DFT results

Calculations on indium diffusion by exchange with a vacancy in cubic ruthenium monosilicide in No. 221 (on Ru's site, paired with a vacancy of Ru) with PBEsol on r²SCAN geometries (remark: not checked against measurements; activation energies built on it missed their lab check) yield a 3D migration barrier of 3.57 eV and an E_saddle,max (solute hops) − E_min (solute–vacancy pair) of 3.57 eV.

With DFT (r2SCAN), we obtain for a Zn atom (with a share of the trapped electrons; neighbours O at 1.95, 2.01 and 2.09 Å; nearest metal Ga at 2.54 Å; 1.67 Å from the defect) at an O vacancy with one H 2.1 Å away (charge -1; as H on metal; the missing O was bonded to 1 Ga and 2 Zn; the metals nearest to the vacant site are Ga at 1.4 Å, Zn at 1.7 Å, Zn at 1.7 Å, Zn at 2.9 Å and Ga at 3.2 Å) in amorphous Ga-Zn oxide (Ga:Zn = 1:5) (remark: such values missed their lab check; a learned potential made the glass; metals trap two of the electrons, and in HSE06 such forms are almost never as stable as charge +1) a ⁶⁷Zn NMR quadrupolar coupling parameter C_Q of -15.6 MHz and an EFG asymmetry parameter η of 0.85.

With DD-PBE0, we obtain for amorphous indium zinc oxide (1:2 In:Zn) with one O replaced by N (remark: a learned potential made the glass; not checked against measurements, and a related check on crystals missed; a single hole may be bound too weakly) a site-to-site scatter (1σ) of the effective correlation energy U of 0.61 eV.

Calculations on Sb on N's site in wurtzite AlN in P63mc (charge +3, spin 3/2, about C3v symmetry, nucleus: N with 4 Al at 1.87 to 1.93 Å, 2.93 Å from the atom with the most spin, mean of 3 alike) with hybrid DFT (HSE06) (remark: the ground state is unsure) yield a ¹⁴N A-tensor eigenvalue of smallest magnitude of 4.03 MHz, a ¹⁴N A-tensor eigenvalue of intermediate magnitude of 4.07 MHz, an A(¹⁴N) principal value (largest in magnitude) of 11.3 MHz and a core-polarization correction to the ¹⁴N Fermi-contact hyperfine coupling of -2.29 MHz.

Calculations on a hydrogen–aluminum defect pair (H_i–Al_Si) in quartz (silica) in No. 154 (net spin 1 μB at charge -1 and 0 μB at charge -2) with DD-r²SCAN (remark: one charge is never the lowest (negative U); the pair isn't bound at some charges; such values missed their lab check) yield a structural relaxation energy of the q = -1 state from the atomic positions of the q = -2 state of 2.83 eV and a structural relaxation energy of the q = -2 state from the atomic positions of the q = -1 state of 2.64 eV.

Calculations on rhenium incorporated on the hafnium sublattice in monoclinic hafnia in No. 14 (charge +2, spin 1/2, about C1 symmetry, nucleus: O with 1 Re at 2.02 Å and 3 Hf at 2.22 to 2.35 Å, 2.02 Å from the atom with the most spin) with r²SCAN on HSE06 geometries (remark: in a test radical the isotropic part was over 25% off the all-electron value) yield a ¹⁷O Fermi contact term of -7.20 MHz and a ¹⁷O dipolar hyperfine coupling T (A∥ = a_iso + 2T) of -9.13 MHz.

Calculations on the reaction SnCl2(g) → SnCl2* (addition to dangling bonds; the Sn atom bridges the two sites) at the two atoms of one dimer (bare Ge and bare Ge) on otherwise H-covered Ge(001) with a (2×1) reconstruction (2.56 nm² cell) with r²SCAN+rVV10 (remark: one of the step's bonds has already formed) yield a zero-point energy correction to the adsorption energy before reaction of 0.03 eV.

With HSE06 on r²SCAN geometries, we obtain for an O atom (bonded to 3 Ga; 3.77 Å from the defect) at an O vacancy holding one H (charge +1; as H on metal; the missing O was bonded to 3 Ga; nearest metals Ga at 1.7 Å, Ga at 1.9 Å, Ga at 2.8 Å, Ga at 2.9 Å and Ga at 3.2 Å) in am-Ga2O3 (remark: such values missed their lab check; a learned potential made the glass) a C_Q (e²qQ/h) of ¹⁷O of 5.11 MHz.

With RPBE, we obtain for diffusion of the interstitial N along the coincidence interface of C54 TiSi2(001) with Ta-terminated WC-type TaN(0001) (matched at 7:19 surface cells, rotated by 4.2°, TaN strained by -1.2% and -1.8%, with a the shortest axis and c the longest) (remark: the same calculation in r2SCAN missed its lab check; an idealized interface; not relaxed in its magnetic state) a migration energy along [110] of 2.09 eV, an in-plane diffusion barrier normal to [110] of 2.09 eV, a lowest activation energy for migration along the boundary minus that in the bulk of 1.27 eV and a migration barrier in the easiest direction minus the bulk's, plus the segregation energy of -0.90 eV.

Calculations on an adatom of Ta on free-standing monolayer 2H-MoS2 with dielectric-dependent range-separated hybrid r²SCAN yield a maximum stable defect charge q_max of 1 e and a minimum stable defect charge q_min of -1 e.

Calculations on an oxygen interstitial in zinc-blende GeSi (ordered model, neutral) with r²SCAN + T-matrix (remark: not checked against measurements; the real, disordered material conducts heat much less well; rough, as an atom is too loosely held to be harmonic) yield a lowest-lying phonon scattering resonance frequency, phase-shift derived, sharp or broad of 1.1 THz.

With r²SCAN+rVV10//rev-vdW-DF2, we obtain for the reaction NH3* → NH2* + H* on Mo(110) precovered with 1.8 CH2CHCHCH2 per nm² (1.12 nm² cell) (remark: the same calculation in rev-vdW-DF2 missed its lab check on clean surfaces' barriers; the layer has a lower arrangement that the search missed; any barrier to entering the layer is left out) an E_TS − E(gas-phase reactant) of -0.31 eV.